Simulation summary

formula	case	functional	remark	E$_{vac}$ − E$_{VBM}$ [eV]
baddeleyite-type HfO$_{2}$(001) slab	slab thickness = 5.3 Å	DFT-HSE06	doubtful: a label or description may not fit the structure that was computed	8.19